formula & symmetry & theory & remark & energy of formation [eV/atom] \\
\hline
Be2CdZnSe4 & P3m1 & r2SCAN meta-GGA & - & -0.8 \\
TaTiN2 & P-62m & DFT (PBEsol) & - & -1.5 \\
PtZrHfN & P-6m2, no. 187 & DFT (PBEsol) & - & -1.3 \\
GaAgSiSe$_{4}$ & I-4, no. 82 & r2SCAN meta-GGA & - & -0.5 \\
SnIrCoTi & I-4m2, no. 119 & AM05 & - & -0.5 \\
Ga6P3As2Sb & Pmm2 & DFT-LDA & doubtful: it includes the strain energy of another functional's geometry & -0.3 \\
Pt$_{3}$Ti$_{3}$Ge$_{2}$Si & I-4m2, no. 119 & r2SCAN meta-GGA & - & -1.0 \\
InAl$_{2}$Y$_{3}$N$_{6}$ & C2/m, no. 12 & r2SCAN meta-GGA & - & -1.2 \\
In$_{2}$Cu & Fm-3m, no. 225 & TM & - & 0.0 \\
AgCu$_{3}$K$_{4}$ & Pmm2, no. 25 & BEEF-vdW & - & 0.2 \\
AlPdCaSi$_{2}$ & I-4m2, no. 119 & MS0 & - & -0.6 \\
Ca$_{5}$As$_{5}$P$_{3}$ & Cm, no. 8 & rev-vdW-DF2 & doubtful: it includes the strain energy of another functional's geometry & -0.9 \\